Computed values

- NbTaLi2O6 (No. 146), uniaxially strained by +3.6% along [0001], zero transverse strain: LDA hole effective mass (harmonic mean over directions) 1.978 m₀, E(ε) − E(0) 10.85 meV atom⁻¹, applied uniaxial stress (σ > 0 for tension) 9.236 GPa
- SnSi5C6 (No. 6), (001) in-plane biaxial strain of +0.75%: GFN1-xTB (tight binding) hole effective mass (harmonic mean over directions) 0.890 m₀, E(ε) − E(0) 1.897 meV atom⁻¹, ⟨σ∥⟩ (tension positive) 3.446 GPa
- Nb2Pb3O8 (No. 5): mBJ hole effective mass (harmonic mean over directions) 1.323 m₀
- GeSi2O6 (No. 5): PBEsol (remark: doubtful) hole effective mass (harmonic mean over directions) 3.464 m₀
- In4SeS3 (No. 156): PBE+D3(BJ) hole effective mass (harmonic mean over directions) 0.227 m₀, Voigt–Reuss–Hill shear modulus 15.70 GPa, Young's modulus E in the Hill approximation 39.95 GPa, C11 70.32 GPa, C12 23.58 GPa
- NbVNa2O6 (No. 225): GLLB-SC (remark: doubtful) hole effective mass (harmonic mean over directions) 1.621 m₀
- GeSiC2 (No. 187), [0001] axis strained uniaxially by +1%: r²SCAN+D3(BJ) hole effective mass (harmonic mean over directions) 0.543 m₀
- PbSrF2I2 (R-3m): PBE+D3 hole effective mass (harmonic mean over directions) 1.336 m₀
- YLuSi2O7 (C2), -0.8% uniaxial strain along [001]: PBEsol hole effective mass (harmonic mean over directions) 2.465 m₀, E(ε) − E(0) 0.360 meV atom⁻¹, applied uniaxial stress (σ > 0 for tension) -0.992 GPa
- AlInAs2 (No. 216): PBE hole effective mass (harmonic mean over directions) 0.145 m₀
- SnCdO3 (No. 12): TPSS (remark: doubtful) hole effective mass (harmonic mean over directions) 1.364 m₀
- TiO2 (P3221), -0.75% biaxial strain in the (0001) plane: LDA hole effective mass (harmonic mean over directions) 1.911 m₀ [measured: unstrained TiO2 (anatase, I41/amd): hole mass = 0.8 m_e (298 K)]